DFT results

K2Ba2ZrTiTa2O12 in R-3m, no. 166 by r2SCAN meta-GGA => electronic permittivity by r2SCAN 5.02
HfGeS in P4/nmm by r2SCAN+rVV10 => mean surface energy of the equilibrium shape 1.08 J/m², share of the equilibrium shape on its main form of face 39 %, flatness of the equilibrium shape 1.64, elongation of the equilibrium shape 1, sphericity of the equilibrium shape 0.88, formation energy of a 5 nm particle -1.073 eV per atom
CaSnO3 in R-3 by HSE06 hybrid DFT (remark: or more) => least vertical distance from the electrons' band to the next, near its edge, in HSE06 3 eV
C15 HfW2 in Fd-3m, no. 227 by DFT (PBEsol) => formation energy -0.2 eV/atom
Na10LiAl11O22 in Cm by r2SCAN meta-GGA => volume 12 Å³/atom
AgBi2NbTe2O10 (1-10) in P-1, no. 2 by r2SCAN meta-GGA (remark: perhaps lowered by a distortion) => surface energy 0.4 J/m2
NiMo2O7 in P-1, no. 2 by HSE06 hybrid DFT => theoretical least direct gap 3.73 eV, theoretical band gap with spin-orbit coupling 3.62 eV, density 5.08 g/cm³, energy above competing phases 66 meV/atom
Ba3GeTe in Pnma, no. 62 by r2SCAN+rVV10 => formation energy -1.1 eV/atom